DFT results

Q: What does HSE06 ΔSCF give for a Zn atom (bonded to 2 O at 1.95 to 1.97 Å and 1 Ga at 2.40 Å; 1.6 Å from the defect's centre; 0.6 Å into the amorphous InGaZn4O7 from the interface) at an O vacancy (charge 0; 2.0 Å into the amorphous InGaZn4O7 from the interface) in a stack of a-HfO2/a-InGaZn4O7 stack (remark: atoms' shifts narrowly missed their lab check; one small model of the interface; includes a wider rearrangement of the stack; atoms move off their sites)?
A: The Zn 2p chemical shift from the average binding energy in the bulk-like region of the amorphous InGaZn4O7 in the absence of the defect is 0.10 eV.

Task: estimate the HSE06 ΔSCF result for a Zn atom (bonded to 4 O at 1.90 to 2.12 Å; 4.0 Å from the defect's centre; 2.1 Å into the amorphous In3GaZn2O8 from the interface) at an O vacancy with added 2 H (charge +4; 0.7 Å into the amorphous HfO2 from the interface) in a stack of amorphous HfO2 on amorphous In3GaZn2O8 (remark: atoms' shifts narrowly missed their lab check; one small model of the interface; includes a wider rearrangement of the stack; the passivant doesn't stay bonded at the defect).
Answer: EB(Zn 2p, with defect) − EB(Zn 2p, same atom without defect) 0.86 eV